DFT results

- pristine TiN(100), reaction Mo(CO)6 → Mo(CO)5* + CO* at a full inhibitor layer of acetic acid (bound by AcOH → C2H3O2* + ½ H2; 5.6 per nm²), lateral cell area: 1.78 nm²: r²SCAN+rVV10 reacting Mo-C distance at the transition state 3.26 Å, reacting C-Ti distance at the transition state 4.82 Å